the aqueous cleavage of the Si-N bond of Si(NH2)3-NH2 (a cluster model of silicon nitride) by water (helped by H2PO4⁻), 3 further explicit waters, etchant at 1 mol/L, associative path / ωB97M-V/SMD//B3LYP-D4 (remark: this method missed its lab check; in ωB97M-V/SMD it lies below a neighboring minimum, so is no barrier from that side) / relative Gibbs energy of TS4 (hydrogen transfer, 25 °C, separated reactants taken as zero): 6.9 kJ/mol / G(TS5) − G(separated reactants) at 25 °C for the step with 2 H transfers: -4.7 kJ/mol
F⁻-induced cleavage of the Ge–O bond in a GeF3-OSiH3 cluster representing the oxide of SiGe in water, associative pathway, 3 additional explicit waters, etchant concentration 1 mol/L / LC-ωPBE-D3(BJ)/SMD//B3LYP-D4 (remark: this method missed its lab check) / ΔG(isolated reactants → Ge–O cleavage TS4) at 25 °C: -31.9 kJ/mol / product-complex free energy at 25 °C, referenced to the free reactants: -57.9 kJ/mol
the aqueous cleavage of the Si-F bond of Si(OSiH3)3-F (a cluster model of fluorinated SiO2) by water, 3 further explicit waters, in pure water, associative path / ωB97M-V/C-PCM//B3LYP-D4 (remark: this method missed its lab check) / Gibbs energy of the fourth transition state relative to the separated reactants (Si-F breaks and 2 H transfers, 25 °C): 85.1 kJ/mol / product-complex free energy at 25 °C, referenced to the free reactants: 40.0 kJ/mol
scission of the Si-N bond of SiF3-NH2 (a Si3N4 model cluster) by HF2⁻ in aqueous solution, associative pathway, 3 additional explicit waters, etchant concentration 1 mol/L / r²SCAN-D4/SMD//B3LYP-D4 (remark: this method missed its lab check) / ΔG(TS4) vs. separated reactants (Si-N breaks, H transfer, 25 °C): -37.6 kJ/mol / product-complex free energy at 25 °C, referenced to the free reactants: -108.5 kJ/mol